DFT results

When NiFe (P4/nmm) (+1% biaxial strain in the (110) plane) is calculated with GGA-PBE, the (110) out-of-plane strain is -1.532 %.
We ran GGA-PBEsol on Cs$_{2}$Sn$_{2}$Cl$_{3}$Br$_{3}$ (No. 99) (-0.8% biaxial strain in the (110) plane) and found that its (110) out-of-plane strain is 0.751 %.
We ran GGA-PBEsol on Ta3Nb2Ru5 (P4/mmm) (-3% biaxial strain in the (110) plane) and found that its (110) out-of-plane strain is 3.699 %.
We ran GGA-PBEsol on Sr$_{2}$HfTiO$_{6}$ (No. 123) (+3% biaxial strain in the (110) plane) and found that its (110) out-of-plane strain is -1.363 %.
We ran GGA-PBE on MnFePtNi9 (P4mm) (-2% biaxial strain in the (110) plane) and found that its (110) out-of-plane strain is 1.557 %.
We ran GGA-PBEsol on Ag$_{3}$Au$_{5}$ (No. 139) (-1% biaxial strain in the (110) plane) and found that its (110) out-of-plane strain is 1.560 %.
We ran GGA-PBE on L10 MgIn (-2% biaxial strain in the (110) plane) and found that its (110) out-of-plane strain is 1.874 %.
We ran GGA-PBE on RuIrSi$_{4}$ (No. 123) (-1% biaxial strain in the (110) plane) and found that its (110) out-of-plane strain is 1.879 %.
We ran GGA-PBEsol on CaAgCoAs2 (I-4m2) (-1.5% biaxial strain in the (110) plane) (remark: not the ground state) and found that its (110) out-of-plane strain is 2.158 %.
When Hf$_{3}$TiCN$_{3}$ (No. 99) (-1% biaxial strain in the (110) plane) is calculated with r²SCAN, the (110) out-of-plane strain is 0.431 %.
We ran GGA-PBEsol on ordered W$_{0.5}$Mo$_{0.5}$O$_{3}$ (No. 103) (-2% biaxial strain in the (110) plane) and found that its (110) out-of-plane strain is -0.761 %.
When K2NiF4-type C2S (+1% biaxial strain in the (110) plane) is calculated with GGA-PBEsol, the (110) out-of-plane strain is -0.456 %.
We ran GGA-PBEsol on RuCuAg (No. 107) (+0.5% biaxial strain in the (110) plane) and found that its (110) out-of-plane strain is -0.639 %.
When Na$_{4}$MgAu (No. 97) (+1.5% biaxial strain in the (110) plane) is calculated with GGA-PBEsol, the (110) out-of-plane strain is -0.937 %.
We ran GGA-PBEsol on Ba2FeNbO6 (P4/mmm) (-0.8% biaxial strain in the (110) plane) and found that its (110) out-of-plane strain is 0.476 %.
We ran GGA-PBE on Ba2ZrTiO6 (P4mm) (-1.5% biaxial strain in the (110) plane) and found that its (110) out-of-plane strain is 0.965 %.
When Ba$_{2}$LaAg$_{3}$O$_{6}$ (No. 123) (+3% biaxial strain in the (110) plane) is calculated with GGA-PBEsol, the (110) out-of-plane strain is -2.402 %.
We ran GGA-PBEsol on MgPd$_{6}$Au (No. 123) (+3% biaxial strain in the (110) plane) and found that its (110) out-of-plane strain is -2.377 %.
We ran GGA-PBEsol on strontium lanthanum gallate (SrLaGaO$_{4}$) (No. 107) (+0.75% biaxial strain in the (110) plane) and found that its (110) out-of-plane strain is -0.616 %.
We ran GGA-PBE on KNaTa$_{2}$O$_{6}$ (No. 123) (+2.4% biaxial strain in the (110) plane) and found that its (110) out-of-plane strain is -1.611 %.
When Ti5C2N3 (I4/mmm) (+0.5% biaxial strain in the (110) plane) is calculated with GGA-PBEsol, the (110) out-of-plane strain is -0.209 %.
We ran GGA-PBEsol on ordered Ga$_{0.5}$Al$_{0.5}$P (No. 115) (+1.2% biaxial strain in the (110) plane) and found that its (110) out-of-plane strain is -1.175 %.
When Mn$_{2}$Co$_{2}$N (No. 123) (+1% biaxial strain in the (110) plane) is calculated with GGA-PBEsol, the (110) out-of-plane strain is -0.554 %.
When Cu6PtGa (P4/mmm) (-3% biaxial strain in the (110) plane) is calculated with GGA-PBE, the (110) out-of-plane strain is 3.746 %.